First-principles data

silicon dangling bond back-bonded to three N atoms with an S atom added, near the interface of SiO₂ on Si₃N₄, 6.8 Å deep in a-Si₃N₄, measured from interface 1 | HSE (remark: one site in one model; the passivant also bonds to other atoms; this method missed its lab check) | Fermi contact coupling of 14N at the atom carrying the most spin, charge state -2 75.2 MHz
Ga dangling bond (backed by three N) after H addition, near the Si₃N₄/GaN(1-100) interface, within GaN, 0.6 Å from interface no. 1 | HSE (remark: one site in one model; this method missed its lab check) | Fermi contact coupling of 14N at the atom carrying the most spin, charge state +1 22.3 MHz
an O vacancy with added N near the interface of amorphous ZrO2 on amorphous Al2O3, 0.1 Å into the amorphous Al2O3 from interface 1 | HSE (remark: one site in one model; this method missed its lab check) | Fermi contact coupling of 14N at the atom carrying the most spin, charge state +2 28.1 MHz
O vacancy with added NH near the interface of amorphous HfO₂ on amorphous InGaZn₄O₇, 0.6 Å deep in a-InGaZn₄O₇, measured from interface 1 | HSE (remark: one site in one model; the passivant doesn't stay bonded at the defect; this method missed its lab check) | Fermi contact coupling of 14N at the atom carrying the most spin, charge state +5 46.3 MHz